First-principles data

* Sr₂PdGa₃ intermetallic (P6̄m2), (101̄2) surface: r2SCAN surface energy σ 0.76 J m-2
* CuAu-type LiBi (110) surface: r²SCAN+rVV10 surface energy σ 0.48 J m-2
* cesium holmium telluride CsHoTe₂ (R3̄m), (101̄4) surface: r²SCAN+rVV10 surface energy σ 0.36 J m-2
* yttrium ruthenium silicide YRu₂Si₂ (I4/mmm), (001) surface: r2SCAN surface energy σ 1.63 J m-2
* sodium bismuth oxide Na₂Bi₄O₇ (C2/c), (100) surface: r2SCAN surface energy σ 0.27 J m-2
* BaSn2O5 (Pbam), (100) surface: r2SCAN surface energy σ 0.89 J m-2
* barium zirconium oxide BaZr₂O₅ (Cmcm), (010) surface: r2SCAN surface energy σ 0.83 J m-2
* tantalum nickel selenide Ta₂Ni₃Se₈ (Pbam), (100) surface, spin polarization neglected: r2SCAN surface energy σ 0.20 J m-2
* Hg4BeS5 (I-4), (210) surface: r²SCAN+rVV10 (remark: perhaps lowered by a distortion) surface energy σ 0.42 J m-2
* Cu2InGaTe4 (I-4), (102) surface: r2SCAN surface energy σ 0.39 J m-2
* C₆O₂N₄F₆ (010) surface (P2₁/c): r²SCAN+rVV10 surface energy σ 0.14 J m-2
* Y₃Ni₄Zn₂ intermetallic (Amm2), (013) surface, spin polarization neglected: r²SCAN+rVV10 surface energy σ 1.59 J m-2